{"compound": "wurtzite BN", "system": "at a pressure of 2 GPa", "method": "PBE", "change in cell volume [%]": -0.530}
{"compound": "TaVS5", "space_group": "I4mm", "system": "at 6 GPa", "method": "PBEsol", "change in cell volume [%]": -13.85}
{"compound": "trigonal GeSiCSn", "space_group": "P3m1", "system": "at a pressure of 4 GPa", "method": "PBEsol", "change in cell volume [%]": -4.041}
{"compound": "η-InCu2", "space_group": "P63/mmc", "system": "at a pressure of 5 GPa", "method": "r2SCAN", "change in cell volume [%]": -3.822}
{"compound": "rhombohedral Bi2O2Te", "space_group": "R3m", "system": "at a pressure of 8 GPa", "method": "rev-vdW-DF2", "change in cell volume [%]": -11.45}
{"compound": "tetragonal Nb2Se5", "space_group": "I4/mmm", "system": "at a pressure of 4 GPa", "method": "PBEsol", "change in cell volume [%]": -11.91}
{"compound": "hexagonal Cd4CuAs3", "space_group": "P-6m2", "system": "at a pressure of 1.5 GPa", "method": "PBEsol", "change in cell volume [%]": -2.902}
{"compound": "trigonal GaAl2NP2", "space_group": "P3m1", "system": "at a pressure of 4.5 GPa", "method": "PBE", "change in cell volume [%]": -4.419}